First-principles data

compound  symmetry  system  functional  remark  result  expt.
rutile VO<sub>2</sub>  -  -  r²SCAN+SOC  -  average DOS within approximately ±0.2 eV of the Fermi level 0.457 states/eV per atom; largest atomic spin magnetic moment 1.113 μB; largest single-atom μ<sub>orb</sub> (magnitude) 0.022 μB  -
TaV<sub>2</sub>SiC<sub>4</sub>  P3m1  at a pressure of 4.5 GPa  DFT (LDA)  -  average DOS within approximately ±0.2 eV of the Fermi level 0.493 states/eV per atom  -
IrNiGeSi  Pmn2<sub>1</sub>  -  DFT-PBEsol  -  average DOS within approximately ±0.2 eV of the Fermi level 0.177 states/eV per atom; polycrystalline shear modulus in the Voigt-Reuss-Hill approximation 94.15 GPa; VRH-averaged elastic modulus E 242.5 GPa; Poisson's ratio from the Hill-averaged bulk and shear moduli 0.288; isotropic aggregate V<sub>P</sub> 5.457 km/s; polycrystalline shear wave velocity 2.979 km/s  -
La<sub>4</sub>PAsSb<sub>2</sub>  P2/m  +1% strain along [001], no Poisson relaxation  rev-vdW-DF2  -  average DOS within approximately ±0.2 eV of the Fermi level 0.140 states/eV per atom  -
NbW<sub>2</sub>Au<sub>3</sub>  P4/mmm  in the NbW<sub>2</sub>Ir<sub>3</sub> lattice  vdW-DF3-opt2  -  average DOS within approximately ±0.2 eV of the Fermi level 0.938 states/eV per atom  -
Pd<sub>3</sub>AgCu<sub>2</sub>  P4/mmm  -  SG4  -  average DOS within approximately ±0.2 eV of the Fermi level 0.949 states/eV per atom  -
TaW2S4  C2/m  on the lattice of VW2S4  r²SCAN+D3(BJ)  -  average DOS within approximately ±0.2 eV of the Fermi level 0.487 states/eV per atom  -
L12 MnNi<sub>3</sub>  Pm-3m  -  WC  -  average DOS within approximately ±0.2 eV of the Fermi level 1.098 states/eV per atom; ⟨v<sub>F</sub>⟩ 2.261 10⁵ m/s; spin polarization ratio near the Fermi energy 10.23 %; largest atomic spin magnetic moment 3.101 μB  ordered moment 3.2 μB (for Mn, ordered alloy)
HfIr<sub>2</sub>In  Fm-3m  -  TM  -  average DOS within approximately ±0.2 eV of the Fermi level 0.928 states/eV per atom; ⟨v<sub>F</sub>⟩ 3.220 10⁵ m/s  -
Ti3Au  P4/mmm  +2% biaxial strain in the (001) plane, other dimensions held  DFT-HSE06  -  average DOS within approximately ±0.2 eV of the Fermi level 0.534 states/eV per atom; ⟨v<sub>F</sub>⟩ 2.900 10⁵ m/s; strain energy per atom 12.52 meV per atom; average in-plane normal stress (+ tensile, − compressive) 5.701 GPa  -
Ta2RhNiCu2Al2  P-4m2  -  r²SCAN+rVV10  -  average DOS within approximately ±0.2 eV of the Fermi level 0.315 states/eV per atom  -
orthorhombic NiGe  -  -  rev-vdW-DF2  -  average DOS within approximately ±0.2 eV of the Fermi level 0.321 states/eV per atom  -
MgCu2Zn2O5  R3m  -  DFT-r2SCAN  -  average DOS within approximately ±0.2 eV of the Fermi level 0.604 states/eV per atom  -
AgCuGa<sub>2</sub>  Pmm2  -  DFT-PBEsol  -  average DOS within approximately ±0.2 eV of the Fermi level 0.260 states/eV per atom; ⟨v<sub>F</sub>⟩ 8.767 10⁵ m/s; polycrystalline shear modulus in the Voigt-Reuss-Hill approximation 18.75 GPa; VRH-averaged elastic modulus E 52.94 GPa; direction-averaged ω<sub>p</sub> 7.007 eV; product of resistivity and electron mean free path, averaged over directions 10.71 10⁻¹⁶ Ω m²  -
Ta<sub>2</sub>RhRu  P4/mmm  in the Ta<sub>2</sub>RhCo lattice  DFT-HSE06  -  average DOS within approximately ±0.2 eV of the Fermi level 0.690 states/eV per atom; ⟨v<sub>F</sub>⟩ 5.194 10⁵ m/s  -
AuAg<sub>4</sub>In<sub>3</sub>  P-6m2  -  DFT-PBEsol  doubtful  average DOS within approximately ±0.2 eV of the Fermi level 0.343 states/eV per atom  -